DFT results

tetragonal HgCa2P2 (space group #139) was studied in hybrid DFT (HSE06), where its ρ_calc equals 4.137 g/cm3, its nearest-neighbor distance averaged over all atoms equals 2.581 Å, its lattice constant a equals 4.168 Å, its cell length c equals 15.84 Å and its mean distance between the calcium site and the 5 closest atoms equals 2.943 Å.
Within DFT (r2SCAN), orthorhombic In4AgZn3Zr4 (space group #44) is found to have a ρ_calc of 7.903 g/cm3, a nearest-neighbor distance averaged over all atoms of 2.781 Å, a lattice constant a of 4.591 Å, a b lattice parameter of 12.95 Å, a cell length c of 7.976 Å and an average nearest-neighbor distance around Ag (CN = 11) of 3.025 Å.